First-principles data

r²SCAN+rVV10 run on amorphous SiO2 surface with 1.4 free OH/nm², etch step (*O)3Si(OH) + HF(g) → (*O)2SiF(OH) + *OH (HF breaking the Si-O back bond), four-coordinate Si site, Si-O = 1.62/1.63/1.65/1.66 Å in the initial state, 1.66 Å bond dissociates, 1.45 nm² periodic cell (remark: one patch of a glass that a learned potential made; one site of one small amorphous model; the surface is metastable, as it has a lower form) finished: Si-F distance at the transition state (a bond that the reaction forms) = 2.13 Å, O-H distance at the transition state (a bond that the reaction forms) = 1.25 Å, fluorine–hydrogen separation in the transition state for the bond that breaks = 1.11 angstrom, silicon–oxygen separation in the transition state for the bond that breaks = 1.84 angstrom, transition-state imaginary frequency ν‡ (lower limit) = 469 cm^-1
r²SCAN+rVV10 run on Si(110) with a single hydrogen atom chemisorbed on each first-layer silicon atom, etch step (*Si)(*SiH)2SiH + HF(g) + HF(g) → (*Si)(*SiH)2SiF + HF(g) + H2(g) (HF replacing H, with a second HF as the proton's relay), computational cell spanning 1.25 nm² in the surface plane finished: Si-F distance at the transition state (a bond that the reaction forms) = 1.99 Å, F-H distance at the transition state (a bond that the reaction forms) = 1.11 Å, H-H distance at the transition state (a bond that the reaction forms) = 0.92 Å, F-H distance at the transition state (a bond that the reaction breaks, shorter of two) = 1.18 Å, F-H distance at the transition state (a bond that the reaction breaks, longer of two) = 1.26 Å, silicon–hydrogen separation in the transition state for the bond that breaks = 1.70 angstrom
r²SCAN+rVV10 run on (0001)-oriented β-Si3N4 covered by OH and NH species at respective areal densities of 6.0 and 6.0 per nm², etch step (*N)2(*NH)SiF + HF(g) + H2O(g) → (*N)2SiF2···*NH2 + H2O(g) (HF adding across the Si-N back bond (to *NH), with H2O as the proton's relay), computational cell spanning 1.50 nm² in the surface plane (remark: the surface is metastable, as it has a lower form) finished: Si-F distance at the transition state (a bond that the reaction forms) = 1.75 Å, O-H distance at the transition state (a bond that the reaction forms) = 0.99 Å, N-H distance at the transition state (a bond that the reaction forms) = 1.48 Å, fluorine–hydrogen separation in the transition state for the bond that breaks = 1.74 angstrom, oxygen–hydrogen separation in the transition state for the bond that breaks = 1.13 angstrom, transition-state imaginary frequency ν‡ (lower limit) = 488 cm^-1